Simulation summary

titanium nitride (TiN) (Fm3̄m, cubic), [111] compression with full transverse and shear relaxation | DFT (r2SCAN) | minimum Ti–N distance at maximum stress among atoms that are neighbors in the unstrained crystal 2.1 Å | maximum Ti–N bond length at peak stress (bonds as defined in the unstrained crystal) 2.10 Å